Simulation summary

1. V3Cu (Cmmm): SevenNet-l3i5 (machine-learned potential) VRH shear modulus G 40.33 GPa, Hill-averaged Young's modulus 111.2 GPa, Hill-averaged Poisson ratio 0.378, longitudinal acoustic velocity (polycrystalline average) 5.498 km s⁻¹, S-wave velocity of the polycrystalline material 2.432 km s⁻¹, Debye temperature ΘD from the average sound velocity 346.0 K
2. TiBaLi2O4 (I-42m): MACE-MPA-0 (machine-learned potential) second-order elastic constant C44 27.31 GPa, Hill-averaged Poisson ratio 0.302, longitudinal acoustic velocity (polycrystalline average) 5.370 km s⁻¹, S-wave velocity of the polycrystalline material 2.859 km s⁻¹, Debye temperature ΘD from the average sound velocity 396.9 K
3. Si5C (P3m1), 2 GPa: LDA computed band gap 0.00 eV
4. Zr4CO (P2/m): HSEsol DOS near EF (about ±0.2 eV) 0.593 states/eV per atom
5. PtIr2Ti3 (P4/mmm), -1.2% isotropic strain within the (001) plane: HSE06 computed band gap 0.00 eV
6. SnGeO4 (I-4m2): TASK computed minimum direct energy gap 3.700 eV
7. BaPbNb2N2O4 (I4mm): TM (remark: doubtful: the cell and its end members may not have kept one structure) ΔE_mix vs. I4cm PbNbNO2 and I4cm BaNbNO2 4.548 meV per atom
8. InKRb2Br4 (P2/m): PBEsol K0 16 GPa
9. In2RuFeSc2 (Amm2), +2.4% [100] uniaxial strain: HSE06 min. optical phonon freq. at Γ (imag. as negative) 109.2 cm⁻¹
10. Pt3Ru2 (R-3m): PBEsol E_form -0.01 eV/atom
11. Y2ZnAl (Imm2): PBEsol (remark: without LO-TO splitting) highest Γ-point phonon frequency 254 cm⁻¹
12. ZrAg2CdS4 (I-4): r2SCAN (remark: without LO-TO splitting) highest Γ-point phonon frequency 364 cm⁻¹
13. AlFe2Sc2 (Immm): r2SCAN net magnetic moment μ 0.59 μB/atom
14. hcp Cd (P63/mmc), at 6 GPa: PBEsol (remark: doubtful: the k-mesh, or the interpolation on it, may be too coarse) min. optical phonon freq. at Γ (imag. as negative) 61.25 cm⁻¹, ρph(300 K) in the ab plane 7.359 μΩ·cm, e-ph resistivity at 300 K (I ∥ c) 4.343 μΩ·cm, λ 0.362, mean free path of electrons at 300 K 18.99 nm; vs experiment: Cd (P63/mmc) at ambient pressure: resistivity = 7.79 μΩ cm (single crystal, along c, at normal temperature); Cd (hcp, P63/mmc) at ambient pressure: electron–phonon coupling constant = 0.38; Cd (hexagonal, P63/mmc) at ambient pressure: resistivity = 6.8 μΩ cm (single crystal, in the basal plane, 293 K)
15. NbPt3Se2Te6 (P3m1): HSE06 DOS near EF (about ±0.4 eV) 0.440 states/eV per atom
16. Sn3Ag6AuCu2 (C2/m): PBEsol E_form 0.01 eV/atom
17. InBN2 (I-42d): PET-MAD-S 1.6+D3(BJ) (machine-learned potential) VRH shear modulus G 130.6 GPa, Hill-averaged Young's modulus 333.8 GPa, second-order elastic constant C11 464.7 GPa, second-order elastic constant C12 176.9 GPa, second-order elastic constant C13 201.6 GPa, second-order elastic constant C33 259.5 GPa
18. YHfP2 (R-3m): WC DOS near EF (about ±0.2 eV) 0.359 states/eV per atom, Fermi-surface average of vF 6.732 10⁵ m/s
19. PdNiO2 (R-3m): PET-OMat-S (machine-learned potential) V/N 11.3 Å^3/atom
20. GaIrZrMg (F-43m): r2SCAN V/N 16.4 Å^3/atom
21. Sb3Al2P3As2 (Imm2): HSE06 computed band gap 0.00 eV
22. chalcopyrite AlGaP2, (001)-plane biaxial strain: +3%, cell clamped out of plane: MACE-MPA-0 (machine-learned potential) strain energy 21.53 meV per atom, direction-averaged in-plane stress σip (positive for tension) 5.243 GPa
23. TaTiVN3 (P3): SCAN+rVV10 (remark: doubtful: it includes the strain energy of another functional's geometry) E_form -1.42 eV/atom
24. Hg3In3As2PSe3 (Cm), +3% biaxial strain in the (010) plane: HISS+SOC V/N 28.8 Å^3/atom
25. BiCuLi2 (Cmcm): HSE06 V/N 20.0 Å^3/atom
26. AlB3P2Sb2 (Cmm2): optPBE-vdW (remark: doubtful: it includes the strain energy of another functional's geometry) E_form 0.18 eV/atom
27. Ag2NiIr2 (R-3m): LDA DOS near EF (about ±0.2 eV) 0.939 states/eV per atom, spin polarization ratio near the Fermi energy -7.48 %, largest on-site spin moment 0.132 Bohr magnetons
28. NiPSe (P3m1): BEEF-vdW V/N 17.4 Å^3/atom
29. La6MoSe12 (R-3): PBEsol K0 47 GPa
30. Zr5Ag (P4/mmm): HSE06 DOS near EF (about ±0.2 eV) 0.842 states/eV per atom
31. PtIr2Zr (P4/mmm): PBEsol Debye temperature ΘD from the average sound velocity 405.1 K
32. GaTaO4 (C2/m): r2SCAN+rVV10 E_form -2.71 eV/atom